Computed values

With r²SCAN+rVV10, we obtain for a short-circuited TiN(111)/HfO₂(001)/TiN(111) capacitor with a polar Pca2_1 film and Ti-terminated electrodes (8 cation planes thick, rock-salt TiN strained to fit the film, abrupt single-domain model, polarization counted from cubic fluorite, with 1 O added for each outermost cation at its top interface, polarized toward the top interface, at the interface that the polarization points away from) (remark: not checked against measurements) an interfacial O–Ti contact density (O in the film, Ti in the electrode) of 22.9 per nm², a minimum distance between O in the film and Ti in the electrode of 2.07 Å, an average O(film)–Ti(electrode) contact distance of 2.16 Å, an interfacial Hf–Ti contact density (Hf in the film, Ti in the electrode) of 28.0 per nm², a minimum distance between Hf in the film and Ti in the electrode of 2.92 Å and an average Hf(film)–Ti(electrode) contact distance of 3.45 Å.